Simulation summary

crystal; symmetry; system; theory; result
epsilon-indium monoselenide; P-6m2; Sr at the In position (Sr_In) (site 2 of 2), 1 in 16; r²SCAN+D3(BJ); "total spin moment m_s of the cell 1 μB; largest local spin magnetic moment μ_spin 0.158 μB"
Ti3TaRu2; P4/mmm; Zr substituting for Ta, 1 in 4; PBEsol+DMFT; "max. long-lived d moment (PM state) 0.084 μB; largest unscreened (instantaneous) d-shell local moment 1.593 μB"
AlCu2InNi2Ti2; P-4m2; neutral missing Ti atom (v_Ti) (14-fold site), 32-atom cell, from the pure elements; r²SCAN; defect formation energy 2.2 eV
CoGa2Mn; I4/mmm; Sn at the Ga position (Sn_Ga), 1 in 16; PBEsol; "mean density of states in a window of roughly ±0.4 eV centred on E_F 0.682 states/eV per atom; total spin moment m_s of the cell 0.001 μB; largest local spin magnetic moment μ_spin 2.630 μB"